GGA-PBEsol predicts that In at the Σ5 (001) twist grain boundary in fcc Cu (one solute atom per 0.64 nm²) (remark: the same calculation in r2SCAN missed its lab check) has a segregation energy from a substitutional site in bulk Cu (negative if bound) (most stable site) of -0.72 eV.